DFT results

r2SCAN gives the (010) surface of Ag2AlTe3 (Cc) (6.6 Å film) an E$_{surf}$ of 0.4 J m⁻².
TM gives the (11-20) surface of Ba2Au2SnAs (P-6m2) (9.2 Å film) (remark: doubtful: it includes the strain energy of another functional's geometry) an E$_{surf}$ of 0.8 J m⁻².
HISS gives the LuPb$_2$(100) surface (I4/mmm, no. 139) (d$_{slab}$ = 5.8 Å) (remark: doubtful: it includes the strain energy of another functional's geometry) an E$_{surf}$ of 0.7 J m⁻².
MACE-MPA-0 (machine-learned potential) gives the ScZrSi(100) surface (P4/nmm, no. 129) (d$_{slab}$ = 4.0 Å) an E$_{surf}$ of 1.3 J m⁻².
BEEF-vdW predicts that the (100) surface of MgLu2Ge2 (P4/mbm) (10.6 Å film) (remark: doubtful: it includes the strain energy of another functional's geometry) has an E$_{surf}$ of 1.4 J m⁻².
PBEsol gives the (110) surface of Au5Ag4Ge (P4/mmm) (8.2 Å film) an E$_{surf}$ of 1.1 J m⁻².
r2SCAN gives the (110) surface of MgIrAgIn (F-43m) (4.6 Å film) an E$_{surf}$ of 1.0 J m⁻².
r2SCAN predicts that the (100) surface of Ag2TeS (Cmc21) (6.7 Å film) has an E$_{surf}$ of 0.2 J m⁻².
PBEsol predicts that the (100) surface of Ba3Sr2Pt (Immm) (8.8 Å film) has an E$_{surf}$ of 0.5 J m⁻².
HSE06 gives the ZrCuSn(11-20) surface (P6$_3$mc, no. 186) (d$_{slab}$ = 4.4 Å) (remark: doubtful: it includes the strain energy of another functional's geometry) an E$_{surf}$ of 1.3 J m⁻².
LDA gives the SrMgAu$_2$Ge$_2$(11-20) surface (P-3m1, no. 164) (d$_{slab}$ = 6.6 Å) (remark: doubtful: it includes the strain energy of another functional's geometry) an E$_{surf}$ of 1.0 J m⁻².
OFR2 gives the Pd$_3$NiSb$_8$(0001) surface (R-3, no. 148) (d$_{slab}$ = 7.4 Å) (remark: doubtful: it includes the strain energy of another functional's geometry) an E$_{surf}$ of 1.0 J m⁻².
HSE06 gives the MgYPd(001) surface (Pnma, no. 62) (d$_{slab}$ = 8.6 Å) (remark: doubtful: it includes the strain energy of another functional's geometry) an E$_{surf}$ of 1.2 J m⁻².
LDA predicts that the Ru$_3$NiAl$_6$(010) surface (Amm2, no. 38) (d$_{slab}$ = 6.5 Å) (remark: doubtful: it includes the strain energy of another functional's geometry) has an E$_{surf}$ of 2.2 J m⁻².
HSE06 gives the NaHClBr(010) surface (Cm, no. 8) (d$_{slab}$ = 4.4 Å) an E$_{surf}$ of 0.1 J m⁻².
PET-OMAD-S (machine-learned potential) predicts that the SrZnSb$_2$(010) surface (Pnma, no. 62) (d$_{slab}$ = 10.9 Å) has an E$_{surf}$ of 0.6 J m⁻².